DFT results

monoclinic zirconia, F–Ti defect pair (F_{O}–Ti_{Zr}), charge 0, spin 1/2, on the O site with 3 Zr at a mean 2.09 Å, about C1 symmetry, nucleus: Zr with 7 O at 2.07 to 2.26 Å, 3.41 Å from the atom with the most spin; PBEsol on HSE06 geometries (remark: hardly checked against measurements for such a metal; the isotropic part is numerically unsure by about 3 MHz; the isotropic part lacks core polarization); isotropic ⁹¹Zr hyperfine coupling a -3.85 MHz